{"formula": "Ga2O3 with an amorphous structure", "case": "O atom (bonded to 3 Ga at 1.79 to 1.98 Å), no defects, quench #6", "xc": "LAK on r²SCAN geometries", "remark": "such values missed their lab check; a learned potential made the glass", "quadrupole coupling C_Q of ¹⁷O [MHz]": 4.71}
{"formula": "amorphous In-Ga-Zn oxide (In:Ga:Zn = 2:1:3)", "case": "O atom (bonded to 2 In and 1 Ga; to 2 In, 1 Ga and 1 Zn without the defect; 1.62 Å from the defect) at interstitial H (charge -1; as a hydroxyl; nearest metals Zn at 2.1 Å, Zn at 2.3 Å, Zn at 2.4 Å, In at 2.5 Å and In at 2.7 Å)", "xc": "HSE06 on r²SCAN geometries", "remark": "such values missed their lab check; a learned potential made the glass; the structure isn't a minimum in HSE06; metals trap two of the electrons, and in HSE06 such forms are almost never as stable as charge +1; includes a lasting rearrangement of the glass", "quadrupole coupling C_Q of ¹⁷O [MHz]": -3.97}
{"formula": "non-crystalline In-Ga oxide of metal composition In:Ga = 2:1", "case": "O atom (bonded to 2 In and 2 Ga; 3.97 Å from the defect) at an O vacancy holding one H (charge -1; as H on metal; the missing O was bonded to 2 In and 1 Ga; nearest metals Ga at 1.9 Å, In at 2.1 Å, In at 2.3 Å, In at 3.2 Å and Ga at 3.3 Å)", "xc": "r2SCAN meta-GGA", "remark": "such values missed their lab check; a learned potential made the glass; metals trap two of the electrons, and in HSE06 such forms are almost never as stable as charge +1", "quadrupole coupling C_Q of ¹⁷O [MHz]": -1.94, "field-gradient asymmetry η": 0.62}
{"formula": "non-crystalline Ga-Zn oxide of metal composition Ga:Zn = 1:5", "case": "O atom (bonded to 4 Zn; 2.90 Å from the defect) at interstitial H (charge -1; as a hydroxyl; nearest metals Zn at 2.2 Å, Zn at 2.3 Å, Zn at 2.3 Å, Zn at 2.4 Å and Zn at 2.5 Å)", "xc": "LAK on r²SCAN geometries", "remark": "such values missed their lab check; a learned potential made the glass; it may ionize in a larger cell; metals trap two of the electrons, and in HSE06 such forms are almost never as stable as charge +1", "quadrupole coupling C_Q of ¹⁷O [MHz]": 2.91}